formula & space group & method & reflectance (450 nm) [%] & reflectance (550 nm) [%] & reflectance (633 nm) [%] & reflectance (650 nm) [%] \\
\hline
PtCoV$_{2}$H & P4/mmm & r²SCAN & 63 & 63 & 61 & 61 \\
Rh$_{6}$ZrU & P4/mmm & r²SCAN & 56 & 47 & 55 & 57 \\
Zn$_{2}$AgMg$_{8}$ & Immm & r²SCAN & 83 & 81 & 80 & 80 \\
GaMgCa$_{2}$N & P4/mmm & r²SCAN & 37 & 29 & 35 & 35 \\
In$_{3}$Rh$_{2}$Ba$_{2}$ & C2/m & r²SCAN & 50 & 48 & 48 & 50 \\
MnSmSi & P4/nmm & r²SCAN & 45 & 48 & 50 & 50 \\
Sn$_{2}$BaAs$_{2}$ & R$\bar{3}$m & r2SCAN+rVV10 & 51 & 53 & 47 & 47 \\
Al$_{4}$Cr$_{2}$Hf & I4/mmm & r²SCAN & 51 & 48 & 52 & 52 \\